Relaxed structures from a DFT study of B on Mg's site next to interstitial H in MgO (Fm-3m)

They can include metastable forms, forms that only their symmetry keeps from distorting, and reference structures, such as a clean host or a free molecule. Many lattices were held, and may come from another functional. Learned potentials proposed many of the starting structures, and made any amorphous part.

A supercell with the defect (1 B, 1 H, 79 Mg and 80 O atoms, charge +1, net moment 1 μB), relaxed in HSE06:
161
Lattice="4.2038 8.4076 -8.4076 8.4076 8.4076 4.2038 8.4076 -8.4076 4.2038" pbc="T T T"
Mg 4.207 6.312 -6.283
O 6.274 6.313 -6.343
Mg 6.316 8.417 -6.3
Mg 8.417 10.514 -6.29
O 8.434 12.635 -6.288
O 12.403 14.836 -4.29
O 8.443 2.068 -4.209
Mg 10.516 2.178 -4.216
O 2.105 4.208 -4.206
Mg 4.198 4.203 -4.208
O 6.306 4.203 -4.215
Mg 8.401 4.209 -4.212
O 10.506 4.217 -4.208
O 4.194 6.306 -4.21
Mg 6.302 6.304 -4.211
O 8.397 6.303 -4.215
Mg 10.51 6.309 -4.208
O 6.295 8.4 -4.213
Mg 8.402 8.404 -4.207
O 10.507 8.391 -4.205
O 8.39 10.486 -4.203
Mg 10.5 10.458 -4.198
O 10.513 12.446 -4.183
Mg 12.542 12.574 -4.206
O 8.436 -0.009 -2.123
Mg 10.515 0.006 -2.077
O 12.601 -0.007 -2.122
O 2.111 2.113 -2.097
Mg 4.213 2.113 -2.1
O 6.315 2.11 -2.098
Mg 8.408 2.093 -2.111
O 10.514 2.076 -2.139
Mg 12.617 2.115 -2.094
O 14.713 2.104 -2.11
O 4.216 4.215 -2.092
Mg 6.308 4.199 -2.11
O 8.406 4.201 -2.106
Mg 10.507 4.21 -2.101
O 12.601 4.201 -2.103
Mg 14.718 4.21 -2.083
O 6.306 6.305 -2.119
Mg 8.413 6.306 -2.119
O 10.501 6.302 -2.101
Mg 12.608 6.305 -2.106
O 14.695 6.307 -2.108
O 8.401 8.399 -2.102
Mg 10.511 8.401 -2.101
O 12.609 8.402 -2.101
Mg 14.704 8.404 -2.098
O 16.839 8.404 -2.088
Mg 8.405 10.508 -2.114
O 10.51 10.479 -2.082
Mg 12.609 10.498 -2.106
O 14.713 10.513 -2.103
Mg 16.806 10.511 -2.099
Mg 10.5 12.557 -2.134
O 12.6 12.639 -2.123
Mg 14.702 12.611 -2.114
Mg 16.794 6.311 -2.01
B 19.373 6.763 -0.391
Mg 6.312 6.31 -0.087
O 19.039 8.2 -0.086
Mg 6.307 -2.102 -0.002
O 8.412 -2.102 -0.005
O 2.111 -0.002 -0.004
Mg 4.222 0.013 0.001
O 6.314 0.001 -0.009
Mg 8.407 -0.008 -0.002
O 10.513 -0.012 -0.004
Mg 12.612 0.002 0.006
Mg 0.093 0.097 -0.009
Mg 2.133 2.132 0.004
O 4.216 2.115 0.007
Mg 6.313 2.106 0.011
O 8.415 2.1 -0.005
Mg 10.506 2.099 0.005
O 12.599 2.092 -0.004
Mg 14.719 2.11 -0.001
Mg 4.223 4.219 0.028
O 6.318 4.246 0.044
Mg 8.404 4.194 0.003
O 10.5 4.201 -0.001
Mg 12.605 4.196 0.003
O 14.688 4.186 0.003
Mg 16.864 4.251 0.014
O 8.389 6.31 0.006
Mg 10.523 6.305 -0.013
O 12.595 6.303 0.004
Mg 14.665 6.295 0.006
O 16.653 6.308 0.022
Mg 16.781 8.34 -0.002
Mg 8.422 8.425 -0.016
O 10.511 8.402 0.002
Mg 12.609 8.415 -0.002
O 14.69 8.426 0.002
Mg 10.513 10.514 -0.003
O 12.611 10.521 -0.002
Mg 14.712 10.505 -0.004
Mg 10.497 -2.116 0.052
H 18.865 6.254 0.988
Mg 8.483 6.314 2.035
Mg 6.307 -4.189 2.091
O 8.413 -4.199 2.102
Mg 10.52 -4.202 2.11
Mg 4.21 -2.1 2.1
O 6.306 -2.103 2.097
Mg 8.406 -2.102 2.107
O 10.522 -2.104 2.119
Mg 12.613 -2.102 2.103
O 4.201 -0.005 2.096
Mg 6.31 -0.006 2.097
O 8.415 -0.009 2.099
Mg 10.511 -0.001 2.112
O 12.614 -0.007 2.108
Mg 14.713 0.008 2.088
O 6.313 2.08 2.091
Mg 8.407 2.087 2.106
O 10.507 2.1 2.104
Mg 12.608 2.099 2.104
O 14.706 2.095 2.106
O 8.403 4.224 2.112
Mg 10.506 4.194 2.108
O 12.598 4.2 2.109
Mg 14.708 4.2 2.093
O 16.813 4.202 2.106
O 10.509 6.312 2.115
Mg 12.615 6.306 2.103
O 14.684 6.307 2.121
Mg 16.762 6.296 2.07
O 18.899 6.287 2.137
O 8.428 8.431 2.085
Mg 10.53 8.428 2.088
O 12.61 8.417 2.105
Mg 14.706 8.41 2.099
Mg 6.313 4.178 2.192
O 6.401 6.401 2.433
O 8.402 -6.293 4.199
Mg 8.419 -4.186 4.206
O 10.523 -4.196 4.214
O 8.407 -2.103 4.203
Mg 10.518 -2.102 4.222
Mg 8.413 -0.01 4.205
O 10.521 -0.007 4.21
Mg 12.606 -0.004 4.212
O 14.719 -0.018 4.211
O 8.424 2.074 4.204
Mg 10.502 2.098 4.206
O 12.61 2.102 4.211
Mg 14.714 2.12 4.187
O 16.812 2.106 4.2
O 10.47 4.239 4.201
Mg 12.613 4.201 4.203
O 14.712 4.202 4.204
Mg 16.819 4.209 4.194
Mg 10.579 6.315 4.195
O 12.616 6.307 4.207
O 12.66 -2.096 4.252
Mg 14.723 0.078 6.239
O 14.719 2.108 6.316
Mg 16.834 2.127 6.288
O 12.605 4.205 6.302
